Simulation summary

[DFT-r2SCAN] ZnCoHf (Cmcm, #63): density = 11.32 g/cm^3, mean nearest-neighbour distance = 2.550 angstrom, cell length a = 3.984 angstrom, cell length b = 8.872 angstrom, cell length c = 5.027 angstrom, ⟨d_NN⟩ (Hf site, 15-fold coordination) = 2.952 angstrom
[DFT-r2SCAN] Ba2Au (P-3m1), +4.5% shear strain between [11-20] and [0001]: calculated band-gap energy = 0.00 eV
[SG4] Mg2SrSe3 (Immm, #71): bulk modulus B = 56 GPa
[DFT-PBEsol] KLiO (Cmce) (remark: without LO-TO splitting): highest-frequency Γ mode without LO–TO splitting = 673 cm-1